At the DD-PBE0 level, low-density amorphous InGaZnO₄ (mass density 5.53 g/cm³) containing an H_i defect (site-averaged value) (remark: a learned potential made the glass; not checked against measurements; some of its traps are shallow in r2SCAN, and may ionise in a larger cell) shows a formation energy difference ΔE_f (OH adjacent to two trapped electrons − hydride, q = -1) of -0.44 eV.

At the r2SCAN meta-GGA level, interstitial hydrogen in amorphous indium gallium zinc oxide (In:Ga:Zn = 1:2:1) (site-averaged value) (remark: a learned potential made the glass; not checked against measurements; some of its traps are shallow in r2SCAN, and may ionise in a larger cell) shows a formation energy difference ΔE_f (OH adjacent to two trapped electrons − hydride, q = -1) of -0.22 eV.

At the HSE06 hybrid DFT level, interstitial H in amorphous Ga-Zn oxide (Ga:Zn = 1:2) (mean over sites) (remark: a learned potential made the glass; not checked against measurements; some of its traps are shallow in r2SCAN, and may ionise in a larger cell) shows a formation energy difference ΔE_f (OH adjacent to two trapped electrons − hydride, q = -1) of -0.10 eV.

At the r2SCAN meta-GGA level, H_i in a-In-Zn-O (In:Zn = 1:2) (site-averaged value) (remark: a learned potential made the glass; not checked against measurements; some of its traps are shallow in r2SCAN, and may ionise in a larger cell) shows a formation energy difference ΔE_f (OH adjacent to two trapped electrons − hydride, q = -1) of -0.22 eV.